Within PBEsol on HSE06 geometries, a Co interstitial (Co$_\text{i}$) in GaAs (charge +1, spin 1, about Td symmetry, nucleus: Ga with 4 As at 2.45 to 2.46 Å, 8.39 Å from the atom with the most spin, mean of 24 alike) (remark: the isotropic part lacks core polarization) is found to have an isotropic ⁶⁹Ga hyperfine coupling a of 1.58 MHz and an axial ⁶⁹Ga hyperfine coupling b (A∥ = a + 2b) of 0.16 MHz.
Be on Ga's site next to a vacancy of N in wurtzite GaN in P63mc (charge +1, spin 1/2, about C3v symmetry, nucleus: Ga with 4 N at 1.93 to 1.98 Å, 3.08 Å from the atom with the most spin, mean of 6 alike) was studied in r²SCAN on HSE06 geometries (remark: this charge is never the stable one; rough, as it's sensitive to the k-mesh; the isotropic part lacks core polarization; in a test radical the isotropic part was over 25% off the all-electron value), where its isotropic ⁶⁹Ga hyperfine coupling a equals 27.8 MHz and its axial ⁶⁹Ga hyperfine coupling b (A∥ = a + 2b) equals 1.56 MHz.
Within PBEsol on HSE06 geometries, Mg on Ga's site next to Si on Ga's site in beta-Ga2O3 in C2/m (charge +1, spin 1/2, on the Ga site with 4 O at a mean 1.84 Å and the Ga site with 6 O at a mean 2.00 Å, about C1 symmetry, nucleus: Ga with 4 O at 1.81 to 1.92 Å, 1.92 Å from the atom with the most spin) (remark: the isotropic part lacks core polarization) is found to have an isotropic ⁶⁹Ga hyperfine coupling a of -61.0 MHz and an axial ⁶⁹Ga hyperfine coupling b (A∥ = a + 2b) of 1.40 MHz.
Tc on Ga's site in zinc-blende GaP in F-43m (charge -1, spin 1/2, about C3v symmetry, nucleus: Ga with 4 P at 2.37 Å, 3.81 Å from the atom with the most spin, mean of 6 alike) was studied in hybrid DFT (HSE06) (remark: the isotropic part lacks core polarization), where its isotropic ⁶⁹Ga hyperfine coupling a equals 25.5 MHz and its axial ⁶⁹Ga hyperfine coupling b (A∥ = a + 2b) equals 1.02 MHz.